Relaxed structures from a DFT study of Zn on In's site next to Zn on In's site in In2O3 (Ia-3)

They can include metastable forms and reference structures, such as a clean host or a free molecule. Learned potentials proposed many of the starting structures, and made any amorphous part.

A periodic cell (In62O96Zn2), relaxed in HSE06:
160
Lattice="-10.1395 0 10.1395 -10.1395 0 -10.1395 0 -10.1395 -10.1395" pbc="T T T"
O -8.944 -9.028 -16.786
O -11.709 -8.947 -16.311
In -10.15 -7.606 -15.567
In -7.626 -9.821 -15.254
O -13.644 -8.944 -14.079
O -9.042 -8.59 -14.031
O -11.234 -6.625 -14
O -6.284 -9.062 -13.727
In -7.599 -7.659 -12.737
In -12.659 -7.602 -12.672
In -10.462 -5.064 -12.668
O -11.32 -9.018 -11.699
O -8.803 -6.197 -11.689
O -5.737 -7.006 -11.624
O -4.644 -7.988 -11.489
O -8.555 -8.942 -11.272
O -14.083 -8.569 -11.336
O -11.638 -6.251 -11.252
O -11.256 -3.487 -11.334
In -10.11 -7.619 -10.479
In -12.671 -9.795 -10.141
In -7.631 -5.39 -10.064
In -12.663 -4.714 -10.144
Zn -2.453 -9.898 -10.017
In -15.212 -7.603 -9.806
In -10.155 -2.518 -9.783
Zn -5.008 -7.657 -9.497
O -16.777 -8.955 -9.053
O -13.637 -6.259 -9.052
O -6.651 -8.956 -8.983
O -3.479 -6.252 -8.975
O -8.585 -3.856 -9.015
O -14.089 -3.491 -8.958
O -11.693 -1.222 -9.015
O -11.246 -8.575 -8.941
O -1.081 -8.593 -8.912
O -9.039 -6.632 -8.931
O -3.831 -9.061 -8.666
O -6.253 -6.212 -8.676
O -14.015 -9.023 -8.584
O -16.402 -6.189 -8.583
O -11.334 -3.972 -8.569
O -8.931 -1.115 -8.566
In -5.382 -10.122 -7.639
In -17.752 -7.61 -7.626
In -12.676 -7.604 -7.62
In -7.593 -7.623 -7.61
In -2.532 -7.638 -7.638
In -14.866 -5.061 -7.626
In -9.804 -5.067 -7.587
In -4.717 -5.099 -7.622
In -12.672 -2.521 -7.613
In -7.601 -2.537 -7.601
In -10.492 -0.004 -7.615
O -6.261 -3.985 -6.656
O -8.958 -9.027 -6.619
O -11.33 -6.198 -6.639
O -1.193 -6.187 -6.627
O -16.401 -3.954 -6.642
O -14.013 -1.104 -6.634
O -16.32 -8.579 -6.298
O -14.096 -6.638 -6.294
O -9.018 -3.512 -6.258
O -11.252 -1.568 -6.254
O -11.732 -8.94 -6.17
O -6.181 -8.573 -6.247
O -3.953 -6.649 -6.249
O -18.706 -6.271 -6.189
O -8.562 -6.272 -6.193
O -13.644 -3.87 -6.202
O -3.503 -3.878 -6.189
O -6.628 -1.211 -6.2
In -10.136 -7.611 -5.408
In -5.064 -2.551 -5.423
In -15.21 -2.518 -5.431
In -7.608 -9.807 -5.06
In -12.651 -5.397 -5.105
In -2.529 -5.409 -5.068
In -17.746 -4.727 -5.087
In -7.597 -4.737 -5.069
In -12.674 -0.34 -5.067
In -15.21 -7.607 -4.759
In -5.069 -7.605 -4.712
In -10.138 -2.537 -4.726
O -16.769 -6.261 -3.959
O -11.699 -3.87 -3.959
O -8.575 -1.205 -3.96
O -13.662 -8.935 -3.874
O -9.042 -8.583 -3.859
O -11.245 -6.626 -3.88
O -6.635 -6.268 -3.941
O -1.569 -3.858 -3.937
O -16.328 -3.493 -3.89
O -6.184 -3.505 -3.883
O -14.094 -1.57 -3.876
O -3.966 -1.557 -3.881
O -13.983 -6.161 -3.583
O -6.275 -9.035 -3.479
O -3.864 -6.173 -3.479
O -19.079 -3.971 -3.498
O -8.94 -3.962 -3.501
O -11.335 -1.112 -3.496
In -15.486 -5.049 -2.618
In -4.783 0 -2.553
In -9.859 -10.118 -2.504
In -12.684 -7.557 -2.536
In -7.625 -7.608 -2.525
In -10.482 -5.066 -2.531
In -5.409 -5.057 -2.525
In -17.756 -2.553 -2.541
In -12.662 -2.529 -2.532
In -7.611 -2.544 -2.528
In -2.538 -2.471 -2.505
In -14.867 -0.009 -2.533
In -9.794 -0.012 -2.535
O -8.968 -6.2 -1.555
O -14.002 -3.949 -1.58
O -3.869 -3.893 -1.564
O -16.406 -1.174 -1.569
O -6.291 -1.11 -1.573
O -11.483 -9.005 -1.522
O -6.195 -6.637 -1.198
O -11.255 -3.506 -1.187
O -19.167 -1.583 -1.197
O -9.026 -1.559 -1.187
O -8.63 -8.962 -1.11
O -11.732 -6.251 -1.123
O -16.736 -4.027 -1.145
O -6.625 -3.872 -1.113
O -13.647 -1.191 -1.116
O -3.538 -1.006 -1.115
In -15.202 -2.558 -0.351
In -10.199 -7.624 -0.324
In -5.05 -2.479 -0.345
In -7.615 -5.411 -0.005
In -12.684 -4.737 0.021
In -17.758 -0.357 -0.007
In -7.598 -0.328 0.02
In -10.141 -2.533 0.349
O -8.574 -3.873 1.118
O -11.712 -1.19 1.12
O -9.03 -6.631 1.187
O -14.095 -3.497 1.19
O -16.326 -1.583 1.177
O -6.187 -1.571 1.192
O -11.332 -3.945 1.573
O -8.954 -1.114 1.572
In -9.8 -5.074 2.535
In -12.676 -2.535 2.538
In -7.605 -2.528 2.534
In -15.552 -0.008 2.512
In -10.49 -0.003 2.547
O -14.019 -1.11 3.504
O -9.027 -3.503 3.882
O -11.265 -1.56 3.887
O -6.634 -1.189 3.948
In -12.692 -0.334 5.08
In -10.149 -2.532 5.418
O -8.595 -1.198 6.198
O -11.348 -1.094 6.64

A periodic cell (In62O96Zn2, charge -2), relaxed in HSE06:
160
Lattice="-10.1395 0 10.1395 -10.1395 0 -10.1395 0 -10.1395 -10.1395" pbc="T T T"
O -8.937 -9.03 -16.779
O -11.716 -8.956 -16.312
In -10.169 -7.632 -15.561
In -7.61 -9.79 -15.208
O -13.634 -8.953 -14.109
O -9.024 -8.568 -14.016
O -11.25 -6.63 -14.015
O -6.26 -9.02 -13.647
In -12.676 -7.631 -12.704
In -7.606 -7.608 -12.668
In -10.487 -5.072 -12.674
O -11.333 -9.019 -11.696
O -8.944 -6.182 -11.704
O -8.581 -8.954 -11.264
O -14.095 -8.574 -11.332
O -3.96 -8.571 -11.345
O -6.18 -6.637 -11.332
O -11.712 -6.265 -11.26
O -11.252 -3.503 -11.334
In -10.138 -7.606 -10.485
In -12.679 -9.792 -10.145
In -2.56 -9.791 -10.112
In -7.597 -5.42 -10.133
In -12.671 -4.72 -10.129
In -15.209 -7.605 -9.799
In -5.082 -7.643 -9.767
In -10.151 -2.527 -9.782
O -16.779 -8.946 -9.025
O -6.651 -8.926 -9.039
O -13.644 -6.267 -9.021
O -3.502 -6.264 -9.023
O -8.573 -3.874 -9.026
O -11.709 -1.195 -9.039
O -11.262 -8.571 -8.944
O -1.11 -8.577 -8.943
O -9.025 -6.638 -8.943
O -14.087 -3.51 -8.946
O -14.02 -9.025 -8.57
O -3.894 -9.034 -8.574
O -16.401 -6.19 -8.573
O -6.266 -6.17 -8.57
O -11.338 -3.948 -8.564
O -8.948 -1.109 -8.568
In -2.565 -7.654 -7.582
In -17.751 -7.603 -7.602
In -12.677 -7.605 -7.603
In -7.576 -7.64 -7.603
In -14.863 -5.058 -7.599
In -9.796 -5.069 -7.605
In -4.722 -5.074 -7.611
In -12.705 -2.482 -7.57
In -7.615 -2.533 -7.602
In -10.516 -0.013 -7.565
O -8.965 -9.024 -6.635
O -11.334 -6.192 -6.637
O -1.202 -6.182 -6.641
O -16.402 -3.96 -6.64
O -6.261 -3.95 -6.639
O -14.031 -1.094 -6.639
O -16.323 -8.572 -6.265
O -6.189 -8.575 -6.261
O -14.096 -6.646 -6.263
O -3.958 -6.62 -6.263
O -9.02 -3.506 -6.257
O -11.246 -1.573 -6.28
O -11.715 -8.95 -6.185
O -18.718 -6.267 -6.181
O -8.572 -6.266 -6.19
O -13.649 -3.89 -6.184
O -3.501 -3.869 -6.187
O -6.634 -1.19 -6.188
In -10.132 -7.608 -5.417
In -15.193 -2.463 -5.433
In -5.073 -2.538 -5.419
In -7.573 -9.803 -5.1
In -12.677 -5.412 -5.072
In -2.535 -5.417 -5.075
In -17.733 -4.714 -5.081
In -7.611 -4.728 -5.068
Zn -12.735 -0.305 -5.125
In -15.211 -7.603 -4.723
In -5.056 -7.646 -4.743
In -10.173 -2.5 -4.734
O -13.644 -8.95 -3.959
O -16.778 -6.264 -3.956
O -6.633 -6.264 -3.953
O -11.703 -3.895 -3.954
O -1.57 -3.872 -3.956
O -8.554 -1.192 -3.96
O -9.022 -8.576 -3.879
O -11.256 -6.646 -3.878
O -16.324 -3.502 -3.884
O -6.183 -3.504 -3.88
O -14.101 -1.573 -3.86
O -3.954 -1.57 -3.882
O -6.271 -9.033 -3.489
O -14.016 -6.19 -3.502
O -3.874 -6.18 -3.509
O -19.086 -3.955 -3.502
O -8.949 -3.947 -3.505
O -11.316 -1.127 -3.494
In -12.67 -2.504 -2.572
In -14.835 -0.012 -2.58
In -9.793 -10.137 -2.538
In -12.674 -7.609 -2.532
In -7.6 -7.61 -2.543
In -15.554 -5.062 -2.538
In -10.485 -5.063 -2.538
In -5.411 -5.073 -2.54
In -17.734 -2.528 -2.545
In -7.607 -2.531 -2.535
In -2.538 -2.536 -2.529
In -9.809 -0.014 -2.541
In -4.724 -0.001 -2.533
O -11.337 -9.029 -1.565
O -8.949 -6.189 -1.568
O -14.011 -3.951 -1.572
O -3.879 -3.951 -1.562
O -16.399 -1.11 -1.567
O -6.259 -1.115 -1.584
O -6.188 -6.637 -1.192
O -11.259 -3.503 -1.192
O -19.165 -1.57 -1.192
O -9.008 -1.567 -1.184
O -8.574 -8.945 -1.113
O -11.705 -6.265 -1.119
O -16.777 -3.873 -1.114
O -6.636 -3.882 -1.124
O -13.64 -1.193 -1.103
O -3.502 -1.194 -1.12
In -15.203 -2.527 -0.357
In -10.146 -7.612 -0.339
In -5.078 -2.523 -0.322
In -7.607 -5.41 0
In -12.68 -4.727 -0.006
In -17.747 -0.35 -0.002
In -7.576 -0.335 0.029
In -10.132 -2.535 0.341
O -8.572 -3.877 1.122
O -11.713 -1.191 1.117
O -9.024 -6.634 1.192
O -14.097 -3.497 1.191
O -16.325 -1.569 1.194
O -6.193 -1.564 1.183
O -11.334 -3.951 1.565
O -8.964 -1.117 1.567
In -9.796 -5.066 2.543
In -12.675 -2.535 2.529
In -7.573 -2.5 2.535
In -15.559 0 2.532
In -10.487 -0.001 2.533
Zn -5.344 -0.012 2.56
O -14.018 -1.114 3.499
O -9.025 -3.499 3.874
O -11.26 -1.57 3.879
O -6.656 -1.209 3.965
In -12.676 -0.349 5.069
In -10.133 -2.534 5.414
O -8.581 -1.187 6.191
O -11.337 -1.116 6.637

A periodic cell (In62O96Zn2), relaxed in DD-r2SCAN (23.2% exact exchange):
160
Lattice="-10.079 0 10.079 -10.079 0 -10.079 0 -10.079 -10.079" pbc="T T T"
O -8.892 -8.974 -16.683
O -11.644 -8.889 -16.209
In -10.092 -7.559 -15.472
In -7.582 -9.76 -15.159
O -13.564 -8.887 -13.995
O -8.991 -8.536 -13.942
O -11.165 -6.585 -13.912
O -6.249 -9.007 -13.639
In -7.552 -7.613 -12.654
In -4.752 -10.075 -12.61
In -12.584 -7.555 -12.594
In -10.399 -5.033 -12.588
O -11.255 -8.966 -11.626
O -8.75 -6.156 -11.617
O -5.689 -6.974 -11.531
O -4.592 -7.962 -11.433
O -14.004 -8.516 -11.268
O -11.185 -3.466 -11.266
O -8.505 -8.885 -11.199
O -11.57 -6.215 -11.179
In -10.052 -7.572 -10.412
In -12.597 -9.736 -10.077
In -12.59 -4.685 -10.082
Zn -2.442 -9.831 -9.96
In -7.588 -5.355 -10
In -15.122 -7.556 -9.745
In -10.097 -2.499 -9.723
Zn -4.985 -7.604 -9.446
O -16.679 -8.898 -8.998
O -13.556 -6.222 -8.997
O -8.536 -3.827 -8.962
O -11.629 -1.21 -8.964
O -6.609 -8.892 -8.937
O -11.178 -8.522 -8.884
O -1.073 -8.536 -8.854
O -8.991 -6.589 -8.872
O -3.468 -6.218 -8.93
O -14.01 -3.469 -8.9
O -3.809 -9.006 -8.621
O -6.222 -6.166 -8.617
O -13.931 -8.97 -8.529
O -16.308 -6.147 -8.528
O -11.272 -3.947 -8.515
O -8.879 -1.103 -8.512
In -5.349 -10.057 -7.594
In -17.648 -7.563 -7.578
In -12.601 -7.557 -7.571
In -7.549 -7.574 -7.561
In -2.522 -7.591 -7.594
In -4.693 -5.067 -7.574
In -14.78 -5.029 -7.577
In -12.6 -2.502 -7.566
In -7.558 -2.519 -7.552
In -10.433 -0.001 -7.568
In -9.749 -5.033 -7.539
O -8.902 -8.973 -6.578
O -11.266 -6.156 -6.597
O -1.191 -6.146 -6.587
O -6.228 -3.96 -6.612
O -16.308 -3.932 -6.599
O -13.929 -1.091 -6.593
O -16.222 -8.525 -6.258
O -14.016 -6.596 -6.254
O -6.141 -8.52 -6.212
O -3.933 -6.608 -6.214
O -13.564 -3.841 -6.159
O -8.969 -3.488 -6.22
O -11.185 -1.557 -6.218
O -6.59 -1.203 -6.157
O -11.662 -8.883 -6.13
O -18.594 -6.234 -6.144
O -8.513 -6.234 -6.15
O -3.484 -3.853 -6.147
In -10.078 -7.564 -5.372
In -15.121 -2.501 -5.395
In -5.035 -2.534 -5.386
In -12.578 -5.363 -5.071
In -17.64 -4.698 -5.051
In -7.564 -9.747 -5.028
In -2.515 -5.375 -5.036
In -7.553 -4.707 -5.035
In -12.6 -0.336 -5.034
In -15.119 -7.561 -4.727
In -5.039 -7.558 -4.682
In -10.079 -2.519 -4.696
O -13.579 -8.88 -3.856
O -11.178 -6.587 -3.851
O -16.669 -6.224 -3.924
O -6.596 -6.231 -3.918
O -11.632 -3.843 -3.935
O -1.561 -3.833 -3.913
O -16.228 -3.471 -3.861
O -6.146 -3.483 -3.853
O -3.947 -1.547 -3.851
O -8.524 -1.198 -3.936
O -8.992 -8.53 -3.831
O -14.014 -1.559 -3.847
O -13.901 -6.122 -3.555
O -6.241 -8.982 -3.456
O -3.839 -6.133 -3.456
O -18.964 -3.948 -3.474
O -8.886 -3.939 -3.476
O -11.271 -1.101 -3.474
In -15.393 -5.018 -2.596
In -9.803 -10.056 -2.485
In -7.581 -7.561 -2.507
In -12.612 -7.513 -2.514
In -10.421 -5.034 -2.513
In -5.376 -5.025 -2.507
In -17.65 -2.536 -2.522
In -12.588 -2.512 -2.514
In -7.566 -2.526 -2.51
In -2.523 -2.454 -2.486
In -14.78 -0.007 -2.514
In -9.737 -0.009 -2.518
O -13.917 -3.927 -1.567
O -3.844 -3.872 -1.552
O -16.311 -1.162 -1.557
O -6.256 -1.097 -1.561
O -11.419 -8.957 -1.508
O -8.912 -6.158 -1.544
O -6.155 -6.595 -1.19
O -11.186 -3.482 -1.18
O -19.056 -1.571 -1.19
O -8.976 -1.548 -1.18
O -8.579 -8.903 -1.097
O -11.662 -6.213 -1.111
O -16.636 -4 -1.133
O -6.585 -3.843 -1.099
O -13.567 -1.185 -1.103
O -3.515 -1.002 -1.103
In -10.139 -7.575 -0.318
In -15.113 -2.541 -0.345
In -5.02 -2.46 -0.34
In -7.57 -5.375 -0.002
In -12.61 -4.708 0.023
In -17.653 -0.351 -0.005
In -7.553 -0.323 0.022
In -10.081 -2.516 0.349
O -8.524 -3.845 1.112
O -11.643 -1.184 1.114
O -8.979 -6.588 1.185
O -14.016 -3.475 1.189
O -16.228 -1.573 1.175
O -6.149 -1.558 1.191
O -11.268 -3.924 1.566
O -8.899 -1.102 1.565
In -9.744 -5.041 2.523
In -12.602 -2.519 2.526
In -7.561 -2.51 2.523
In -15.46 -0.006 2.501
In -10.428 -0.001 2.535
O -13.934 -1.099 3.485
O -8.977 -3.481 3.86
O -11.196 -1.55 3.864
O -6.596 -1.18 3.929
In -12.617 -0.33 5.052
In -10.089 -2.516 5.388
O -8.544 -1.191 6.162
O -11.282 -1.084 6.602

A periodic cell (In62O96Zn2, charge -2), relaxed in DD-r2SCAN (23.2% exact exchange):
160
Lattice="-10.079 0 10.079 -10.079 0 -10.079 0 -10.079 -10.079" pbc="T T T"
O -8.882 -8.978 -16.679
O -11.647 -8.903 -16.208
In -10.108 -7.587 -15.467
In -7.564 -9.732 -15.117
O -13.55 -8.901 -14.027
O -8.972 -8.516 -13.929
O -11.178 -6.59 -13.929
O -6.225 -8.969 -13.564
In -12.598 -7.586 -12.627
In -7.559 -7.563 -12.591
In -10.422 -5.041 -12.597
O -11.266 -8.968 -11.625
O -8.888 -6.142 -11.633
O -14.013 -8.523 -11.266
O -3.939 -8.519 -11.278
O -6.139 -6.596 -11.265
O -11.182 -3.482 -11.267
O -8.529 -8.899 -11.194
O -11.642 -6.23 -11.189
In -10.076 -7.561 -10.42
In -12.603 -9.734 -10.083
In -2.546 -9.733 -10.05
In -7.552 -5.386 -10.071
In -12.594 -4.693 -10.068
In -15.118 -7.56 -9.741
In -5.052 -7.597 -9.708
In -10.09 -2.512 -9.724
O -16.679 -8.891 -8.973
O -6.614 -8.868 -8.988
O -13.562 -6.232 -8.97
O -3.481 -6.231 -8.969
O -8.522 -3.848 -8.974
O -11.639 -1.19 -8.988
O -11.191 -8.519 -8.887
O -1.103 -8.525 -8.884
O -8.974 -6.598 -8.886
O -14.006 -3.489 -8.89
O -13.934 -8.974 -8.517
O -3.872 -8.985 -8.52
O -16.305 -6.15 -8.521
O -6.231 -6.13 -8.517
O -11.273 -3.927 -8.511
O -8.893 -1.098 -8.516
In -17.645 -7.557 -7.556
In -12.601 -7.56 -7.557
In -7.531 -7.593 -7.556
In -14.775 -5.028 -7.553
In -9.738 -5.038 -7.558
In -4.694 -5.044 -7.564
In -7.569 -2.517 -7.555
In -2.553 -7.612 -7.532
In -12.631 -2.465 -7.525
In -10.454 -0.013 -7.518
O -8.909 -8.972 -6.594
O -11.268 -6.152 -6.596
O -1.198 -6.145 -6.601
O -16.307 -3.939 -6.601
O -6.225 -3.928 -6.598
O -13.944 -1.081 -6.597
O -16.222 -8.52 -6.229
O -6.146 -8.527 -6.228
O -14.014 -6.606 -6.227
O -3.938 -6.58 -6.225
O -8.968 -3.485 -6.22
O -11.176 -1.567 -6.245
O -11.645 -8.893 -6.144
O -18.607 -6.232 -6.14
O -8.52 -6.231 -6.149
O -13.568 -3.864 -6.143
O -3.479 -3.843 -6.146
O -6.594 -1.184 -6.147
In -10.072 -7.562 -5.383
In -5.042 -2.522 -5.384
In -15.102 -2.448 -5.4
In -7.528 -9.744 -5.069
In -17.627 -4.687 -5.05
Zn -12.654 -0.305 -5.088
In -12.601 -5.378 -5.041
In -2.52 -5.384 -5.043
In -7.564 -4.701 -5.036
In -15.12 -7.557 -4.694
In -5.024 -7.602 -4.715
In -10.112 -2.486 -4.706
O -13.562 -8.894 -3.937
O -8.97 -8.524 -3.853
O -11.186 -6.607 -3.851
O -16.678 -6.228 -3.934
O -6.591 -6.23 -3.933
O -11.632 -3.87 -3.932
O -1.559 -3.847 -3.934
O -16.223 -3.48 -3.86
O -6.143 -3.483 -3.853
O -3.933 -1.56 -3.855
O -8.503 -1.188 -3.938
O -14.02 -1.566 -3.833
O -6.235 -8.981 -3.468
O -13.93 -6.15 -3.481
O -3.847 -6.142 -3.486
O -18.969 -3.933 -3.48
O -8.892 -3.927 -3.482
O -11.255 -1.113 -3.478
In -12.594 -2.49 -2.556
In -14.746 -0.012 -2.563
In -9.735 -10.076 -2.521
In -12.599 -7.564 -2.515
In -7.554 -7.564 -2.527
In -15.46 -5.031 -2.523
In -10.421 -5.033 -2.521
In -5.376 -5.043 -2.524
In -17.626 -2.511 -2.53
In -7.561 -2.516 -2.519
In -2.522 -2.521 -2.513
In -9.752 -0.013 -2.527
In -4.697 -0.001 -2.516
O -11.272 -8.979 -1.554
O -8.892 -6.15 -1.557
O -13.925 -3.931 -1.562
O -3.853 -3.93 -1.552
O -16.302 -1.099 -1.556
O -6.224 -1.106 -1.573
O -6.148 -6.597 -1.186
O -11.189 -3.481 -1.187
O -19.052 -1.561 -1.187
O -8.958 -1.557 -1.18
O -8.523 -8.889 -1.102
O -11.634 -6.23 -1.108
O -6.596 -3.856 -1.112
O -16.677 -3.847 -1.104
O -13.557 -1.189 -1.093
O -3.48 -1.188 -1.111
In -15.112 -2.512 -0.353
In -10.086 -7.566 -0.333
In -5.047 -2.506 -0.317
In -7.561 -5.376 0.002
In -12.604 -4.7 -0.004
In -17.641 -0.346 -0.001
In -7.531 -0.332 0.03
In -10.072 -2.519 0.339
O -8.52 -3.851 1.114
O -11.643 -1.186 1.11
O -8.972 -6.595 1.189
O -14.015 -3.477 1.188
O -16.225 -1.56 1.19
O -6.15 -1.55 1.182
O -11.269 -3.93 1.557
O -8.908 -1.108 1.558
In -9.739 -5.036 2.529
In -12.599 -2.52 2.515
In -7.527 -2.485 2.52
In -15.465 0 2.518
In -10.423 -0.001 2.519
Zn -5.313 -0.011 2.547
O -13.932 -1.104 3.479
O -8.974 -3.478 3.849
O -11.19 -1.56 3.854
O -6.618 -1.204 3.946
In -12.6 -0.346 5.04
In -10.071 -2.518 5.382
O -8.529 -1.181 6.152
O -11.271 -1.106 6.598

A periodic cell (In62O96Zn2), relaxed in r2SCAN:
160
Lattice="-10.1569 0 10.1569 -10.1569 0 -10.1569 0 -10.1569 -10.1569" pbc="T T T"
O -8.963 -9.042 -16.815
O -11.735 -8.959 -16.338
In -10.17 -7.618 -15.593
In -7.641 -9.835 -15.277
O -13.667 -8.957 -14.102
O -9.06 -8.601 -14.052
O -11.253 -6.636 -14.022
O -6.296 -9.075 -13.744
In -7.611 -7.67 -12.752
In -4.788 -10.148 -12.703
In -12.682 -7.613 -12.691
In -10.481 -5.071 -12.686
O -11.341 -9.034 -11.718
O -8.823 -6.204 -11.709
O -5.747 -7.015 -11.616
O -4.626 -8.027 -11.507
O -14.11 -8.58 -11.354
O -11.274 -3.49 -11.352
O -8.568 -8.955 -11.288
O -11.662 -6.261 -11.267
In -10.129 -7.631 -10.495
In -12.694 -9.811 -10.155
In -12.687 -4.72 -10.16
In -7.644 -5.401 -10.079
Zn -2.459 -9.906 -10.037
In -15.239 -7.614 -9.82
In -10.175 -2.519 -9.797
Zn -5.022 -7.665 -9.517
O -16.809 -8.968 -9.067
O -13.66 -6.269 -9.065
O -6.655 -8.96 -9.008
O -11.265 -8.586 -8.954
O -3.497 -6.269 -9
O -8.6 -3.86 -9.03
O -14.116 -3.494 -8.97
O -11.722 -1.216 -9.034
O -1.088 -8.607 -8.929
O -9.057 -6.643 -8.943
O -3.837 -9.077 -8.695
O -6.264 -6.221 -8.684
O -14.04 -9.038 -8.594
O -16.433 -6.196 -8.593
O -11.357 -3.976 -8.579
O -8.949 -1.114 -8.577
In -5.389 -10.135 -7.653
In -2.543 -7.651 -7.653
In -17.785 -7.621 -7.637
In -12.698 -7.615 -7.63
In -7.605 -7.634 -7.621
In -14.893 -5.068 -7.636
In -9.822 -5.073 -7.598
In -4.729 -5.107 -7.632
In -12.697 -2.522 -7.625
In -7.616 -2.54 -7.611
In -10.515 -0.002 -7.627
O -16.432 -3.96 -6.652
O -6.274 -3.989 -6.664
O -8.971 -9.041 -6.631
O -11.35 -6.205 -6.65
O -1.2 -6.196 -6.642
O -14.037 -1.101 -6.645
O -16.35 -8.59 -6.306
O -6.189 -8.586 -6.259
O -3.961 -6.661 -6.261
O -14.122 -6.648 -6.302
O -9.036 -3.513 -6.267
O -11.272 -1.57 -6.264
O -11.753 -8.953 -6.179
O -18.738 -6.281 -6.194
O -8.577 -6.281 -6.2
O -13.667 -3.873 -6.208
O -3.51 -3.884 -6.196
O -6.642 -1.211 -6.206
In -10.155 -7.622 -5.414
In -5.073 -2.553 -5.427
In -15.237 -2.52 -5.438
In -7.622 -9.823 -5.067
In -12.674 -5.406 -5.11
In -2.534 -5.417 -5.075
In -17.777 -4.734 -5.091
In -7.611 -4.743 -5.074
In -12.697 -0.339 -5.073
In -15.236 -7.62 -4.764
In -5.078 -7.616 -4.717
In -10.156 -2.539 -4.731
O -16.8 -6.271 -3.957
O -11.723 -3.875 -3.964
O -8.588 -1.206 -3.964
O -13.682 -8.948 -3.884
O -9.06 -8.595 -3.862
O -11.267 -6.64 -3.881
O -6.649 -6.278 -3.946
O -1.576 -3.863 -3.941
O -16.356 -3.496 -3.892
O -6.195 -3.508 -3.884
O -14.12 -1.573 -3.879
O -3.977 -1.557 -3.879
O -14.01 -6.171 -3.582
O -6.288 -9.049 -3.482
O -3.871 -6.181 -3.482
O -19.113 -3.977 -3.502
O -8.956 -3.968 -3.502
O -11.356 -1.111 -3.499
In -15.513 -5.057 -2.617
In -9.878 -10.134 -2.504
In -12.712 -7.572 -2.53
In -7.64 -7.619 -2.527
In -10.502 -5.074 -2.533
In -5.418 -5.063 -2.526
In -17.788 -2.556 -2.541
In -12.685 -2.531 -2.533
In -7.624 -2.546 -2.529
In -2.542 -2.47 -2.504
In -14.894 -0.007 -2.533
In -9.811 -0.01 -2.538
O -8.984 -6.208 -1.556
O -14.026 -3.956 -1.58
O -3.875 -3.898 -1.566
O -16.436 -1.173 -1.57
O -6.301 -1.107 -1.573
O -11.508 -9.029 -1.516
O -6.205 -6.647 -1.198
O -11.275 -3.509 -1.187
O -19.202 -1.585 -1.197
O -9.043 -1.561 -1.187
O -8.645 -8.973 -1.107
O -11.753 -6.261 -1.12
O -16.768 -4.03 -1.143
O -6.637 -3.874 -1.108
O -13.67 -1.193 -1.112
O -3.536 -1.003 -1.105
In -10.218 -7.635 -0.321
In -15.23 -2.561 -0.348
In -5.057 -2.478 -0.342
In -7.629 -5.417 -0.002
In -12.708 -4.744 0.024
In -17.79 -0.356 -0.005
In -7.611 -0.325 0.023
In -10.159 -2.535 0.352
O -8.589 -3.877 1.123
O -11.734 -1.192 1.124
O -9.049 -6.642 1.193
O -14.123 -3.502 1.198
O -16.355 -1.586 1.183
O -6.198 -1.571 1.199
O -11.354 -3.953 1.58
O -8.969 -1.111 1.579
In -9.819 -5.08 2.543
In -12.699 -2.538 2.546
In -7.62 -2.529 2.542
In -15.581 -0.007 2.52
In -10.509 -0.001 2.555
O -14.044 -1.11 3.512
O -9.045 -3.506 3.89
O -11.285 -1.562 3.895
O -6.647 -1.188 3.957
In -12.716 -0.332 5.091
In -10.168 -2.535 5.43
O -8.609 -1.198 6.212
O -11.368 -1.093 6.653
